Computed values

According to ωB97X-D3(BJ), the gas-phase ligand exchange SiF4 + SiH(CH3)3 → SiHF3 + SiF(CH3)3 has a first reactant's reacting Si–F bond length of 1.57 angstrom, a Mayer bond order of the reacting Si-F bond in the first reactant of 1.20, a Hirshfeld stockholder charge of the first reactant's silicon atom of 0.69 e, a Si–H bond length (reacting bond, second reactant) of 1.49 angstrom, a Mayer bond order of the second reactant's reacting silicon–hydrogen bond of 0.94 and a net atomic charge of Si in the second reactant from Hirshfeld analysis of 0.36 e.
According to ωB97X-D3(BJ), the ligand redistribution SiH2F2(g) + BH3(g) → SiH3F(g) + BH2F(g) has a first reactant's reacting Si–F bond length of 1.59 angstrom, a Mayer bond order of the reacting Si-F bond in the first reactant of 1.12, a Hirshfeld stockholder charge of the first reactant's silicon atom of 0.53 e, a B–H bond length (reacting bond, second reactant) of 1.20 angstrom, a Mayer bond order of the second reactant's reacting boron–hydrogen bond of 0.98 and a net atomic charge of B in the second reactant from Hirshfeld analysis of 0.18 e.